Task: estimate the rev-vdW-DF2 result for In_Si in NiSi2(111) (Si termination, depth 3.0 Å).
Answer: vertical offset of In above the highest atoms of the clean substrate -2.94 Å, Δr(In) relative to the lattice site 0.10 Å, In–Ni NN distance 2.49 Å, In–Si NN distance 2.76 Å, partial charge on In from Bader analysis 0.52 e and largest host-lattice atomic displacement u_max 0.29 Å

Q: What does ωB97M-V give for the gas-phase reaction AlBr3 + H2S → AlBr2(SH) + HBr?
A: The size of the imaginary frequency along the reaction coordinate at the transition state is 380 1/cm, the R_TS(S-H) for bond breaking is 1.920 Å, the R_TS(Al-Br) for bond breaking is 2.580 Å, the forming Br-H bond length in the transition state is 1.559 Å and the forming Al-S bond length in the transition state is 2.265 Å.

Q: What does LDA give for Gd-doped polar orthorhombic HfO2 (Pca2₁) with Gd on 6.25% of cation sites and charge-compensating vacancies on 1.56% of O sites ((111) film at +3% biaxial strain, one quasi-random Hf30Gd2O63 cell, single domain, axis 1 the long one and 3 along the polarization as counted from fluorite) (remark: not checked against measurements)?
A: The elastic modulus C11 is 277 GPa, the elastic modulus C22 is 362 GPa, the elastic modulus C33 is 362 GPa, the elastic modulus C23 is 104 GPa, the elastic modulus C13 is 73 GPa and the elastic modulus C12 is 93 GPa.

Task: estimate the B3LYP-D4/C-PCM result for the second transition state in the aqueous cleavage of the Si-N bond of Si(NH2)3-NH2 (a cluster model of silicon nitride) by water (3 further explicit waters, in pure water, associative path; at this point: Si-N breaks).
Answer: Si-N bond distance (bond to the leaving group) 2.770 Å and unsigned wavenumber of the imaginary mode 69 1/cm

Task: estimate the r2SCAN+rVV10//rev-vdW-DF2 result for HBr(ads) on β-Mo2N(001) (Mo/N-term.) (remark: the same calculation in rev-vdW-DF2 missed its lab check on binding energies; some starts fell apart, so it may be short-lived).
Answer: harmonic Gibbs free energy of adsorption at 10 Pa and 200 °C 0.43 eV, harmonic Gibbs free energy of adsorption at 10 Pa and 300 °C 0.64 eV and harmonic Gibbs free energy of adsorption at 10 Pa and 400 °C 0.84 eV

Task: estimate the transition-state theory on rev-vdW-DF2//r2SCAN+rVV10 result for the reaction HfCpCl3 → Hf(C5H5)Cl2* + Cl* (HfCpCl3 = trichloro(cyclopentadienyl)hafnium) on amorphous Ta2O5 surface bearing 4.7 OH groups per nm² (1.27 nm² cell, gas at 10 Pa) (remark: this method missed its lab check on sticking probabilities; includes a surface proton's move; one patch of a glass that a learned potential made; the product can fall back, so it assumes a further step that takes 1 s; the saddle may be that of another motion; the slab has a lower form).
Answer: log10 of the net turnover frequency in s⁻¹ at 150 °C, neglecting competing reactions -3.8, log10 of the net turnover frequency in s⁻¹ at 250 °C, neglecting competing reactions -3.0, log10 of the net turnover frequency in s⁻¹ at 350 °C, neglecting competing reactions -3.5 and log10 of the net turnover frequency in s⁻¹ at 450 °C, neglecting competing reactions -4.9

Task: estimate the LAK on r2SCAN geometries result for tetragonal SnO2 (P42/mnm) doped with 5.7×10²⁰ cm⁻³ W (2.08% of the Sn sites) (periodic array of neutral dopants, at the undoped r2SCAN lattice, no spin-orbit coupling) (remark: not checked against measurements).
Answer: Fermi energy measured from the bottom of the conduction band in the dopant-free host with as many added electrons and a uniform neutralizing background 0.862 eV

Task: estimate the RPBE//rev-vdW-DF2 result for C/Mo3Si(110) adlayer system with atomic C on the Si termination (1.35 nm² cell) (remark: not checked against measurements; the surface itself rearranges; lies above a mixture of thinner and denser layers in rev-vdW-DF2).
Answer: integral formation energy per adsorbate at 5.9 nm⁻², CH4(g)/H2(g) references 2.66 eV and integral formation energy per adsorbate at 11.8 nm⁻², CH4(g)/H2(g) references 2.50 eV

Q: What does r2SCAN with semicore states give for an O atom (bonded to 2 In and 2 Zn at 1.95 to 2.32 Å) in amorphous phase of In-Ga-Zn-O with 4:2:3 cation stoichiometry (defect-free, quenched sample 5) (remark: such values missed their lab check; a learned potential made the glass)?
A: The C_Q (e²qQ/h) of ¹⁷O is 1.87 MHz.

Task: estimate the r2SCAN+rVV10 result for the band of the O-H stretch of weakly hydrogen-bonded OH bonded to Hf and Si (one mode per cell) at the reacting site after the step O-HfCl3* + H2S → O-HfCl2(SH)* + HCl (earlier: HfCl4 binds at O-H and loses Cl as HCl) on α-cristobalite SiO2(101) slab bearing 4.9 single silanols (≡Si-OH) per square nanometer of surface (1.6 nm² cell) (remark: the product may have lower forms).
Answer: average length of the stretching bonds 0.975 Å, longitudinal Cartesian force constant between the bonded atoms 44.1 eV/Å² and H···O hydrogen-bond length 2.31 Å

Task: estimate the scalar-relativistic r2SCAN result for a pair of neutral Ca and Rh atoms in vacuum (lowest electronic state found, positive if the Rh end is positive).
Answer: dipole moment at a separation of 0.6 Å -2.49 D, dipole moment at a separation of 0.7 Å -1.52 D, dipole moment at a separation of 0.8 Å -0.76 D, dipole moment at a separation of 0.9 Å -0.82 D, dipole moment at a separation of 1 Å -1.52 D and dipole moment at a separation of 1.1 Å -2.44 D

Q: What does rev-vdW-DF2 give for the reaction CHCHCHCCCH* → CHCHCHCC* + CH* on Si-terminated hexagonal MoSi2(10-11) (remark: this method missed its lab check)?
A: The intrinsic activation energy of the surface step, from the adsorbed reactant is 1.53 eV.

Task: estimate the PBEsol (partly with r2SCAN force constants) + T-matrix and Boltzmann transport result for V on C's site in 4H-SiC (P63mc) (4H polytype, quasi-cubic (k) C site, charge +3, V relaxed off the site, like an interstitial beside a vacancy, no free-carrier scattering, 1e20 defects/cm³, averaged over directions) (remark: the same calculation in r2SCAN missed its lab check on dopants that give free carriers; the defect's scattering is probably a little low; from a small supercell, whose images affect the defect strongly).
Answer: phonon heat conductivity at a temperature of 200 K 211 W/(m·K), phonon heat conductivity at a temperature of 400 K 98.0 W/(m·K) and phonon heat conductivity at a temperature of 600 K 69.8 W/(m·K)

Task: estimate the rev-vdW-DF2 result for F adsorbed on Al/Rh-terminated RhAl(110) (1.3 F atoms/nm², most stable site) (remark: this method missed its lab check on pure metals; has an imaginary mode, so a lower structure may lie near).
Answer: adsorption energy (F taken from gaseous HF minus ½ H2, negative if exothermic) -0.89 eV

Q: What does RPBE on rescaled r2SCAN geometries give for a freestanding 0.84-nm-thick (001)-oriented thin film of NiSi (Pnma) (12 atomic layers, both faces Si-terminated and cut 0.59 Å above the next Ni layer, with 5.9 H atoms/nm² adsorbed in an ordered layer on the top face, 300 K, current along [010]) (remark: not checked against measurements; for the clean film: a slightly lower magnetic state may exist)?
A: The ballistic conductance ratio G/G_clean (same crystallographic direction) is 0.850.

Q: What does rev-vdW-DF2 give for an ordered monolayer of the thiol C6H5F9S (R-SH → RS* + ½ H2, R = 1H,1H,2H,2H-perfluorohexyl) on pristine Ag(111) (2.78 molecules per nm², 1 per cell) (remark: this kind of calculation missed its lab check; without the metal adatoms that real thiolates bind; such tilts were far too large)?
A: The θ_tilt of the chains (vs surface normal) is 54 degrees.

Task: estimate the vdW-DF2 result for 1,3-dimethylimidazol-2-ylidene adsorbed on bare Ru(0001) (coverage 0.99 per nm², intact) (remark: the same calculation in r2SCAN+rVV10 missed its lab check).
Answer: adsorption energy E_ads (negative = exothermic) -1.09 eV

Task: estimate the r2SCAN+rVV10 result for the reaction Si-O + H2 → Si-H + H-O of one molecule with one Si-O bond in porous OSG (SiCOH) with CH3/Si = 2/3 (Si27C18O45H54 cell) (at one 1.62 Å bond picked as typical, with the attacked Si bonded to 3 O and 1 C, and the leaving O to 2 Si at an angle of 139° to the bond, before the molecule comes) (remark: the glass is a bond-switching model).
Answer: net atomic charge on the attacked Si (Bader) 3.16 e and net atomic charge of the leaving O from Bader analysis -1.64 e

Task: estimate the B2GP-PLYP-D3(BJ)//ωB97X-D3(BJ) result for ion-pair production in the gas phase (e + InF2Br → InF2⁺ + Br⁻ + e) (remark: not checked against measurements).
Answer: 0 K thermochemical threshold energy 8.92 eV

Q: What does r2SCAN give for the Si interstitial (Si_{i}) in ZnSe (remark: the spin is unsure; a lower state may be missing)?
A: The number of unpaired electrons (q = +2) is 0.0, the number of unpaired electrons (q = +1) is 1, the number of unpaired electrons (q = 0) is 0.0, the number of unpaired electrons (q = -1) is 1, the Si site-projected magnetic moment inside the PAW augmentation sphere, defect charge +1 is 0.16 μ_B and the Si site-projected magnetic moment inside the PAW augmentation sphere, defect charge -1 is 0.16 μ_B.

Q: What does r2SCAN give for C on O's site next to Sn on Hf's site in monoclinic HfO2 (P21/c) (charge +2, at a 3-fold site of O, C1 symmetry, atom: the defect's C, with 3 O, 1 Sn and 1 Hf as neighbours)?
A: The on-site force constant along the stiffest axis (all other atoms fixed) is 46.3 eV/Å², the intermediate principal value of the onsite force-constant tensor Φ_ii (all other atoms clamped) is 28.3 eV/Å² and the self-force constant along the softest principal axis with the rest of the lattice frozen is 24.4 eV/Å².

Q: What does PBE0-D3(BJ)/SMD//B3LYP-D4 give for aqueous-phase silicon–oxygen bond scission by HF with H3O⁺ participation in silicon oxynitride modeled as the Si(OSiH3)2(NH2)-OSiH3 cluster (3 further explicit waters, etchant at 1 mol/L, its parts already together, associative path) (remark: this method missed its lab check; probably overstates the barrier, as another protonated group would leave first)?
A: The Gibbs free energy of activation ΔG‡ at 25 °C for the greatest climb from the reactants or any previously reached minimum is 43.0 kJ/mol and the per-bond log10 TST rate (rate in s⁻¹) for 1 M preassociated etchant at T = 25 °C is 5.3.

Task: estimate the HISS result for an O vacancy near the interface between amorphous Al2O3 and bixbyite In2O3(001), Al2O3 on top (1.9 Å into the amorphous Al2O3 from interface 1, total charge +2, reaction: H in the O vacancy + H on a nearby anion → the vacancy + H2) (remark: one path at one site in one model; not checked against measurements).
Answer: forward activation energy 1.88 eV, E_a,rev 0.71 eV and reaction energy (negative = exothermic) 1.17 eV

Task: estimate the scalar-relativistic PBE0 result for a pair of neutral Nb and Hf atoms in vacuum (lowest electronic state found, relative to the separate atoms) (remark: not checked against measurements).
Answer: interatomic potential at 0.8 Å 586.3 eV, interatomic potential at 0.9 Å 351.4 eV and interatomic potential at 1 Å 212.1 eV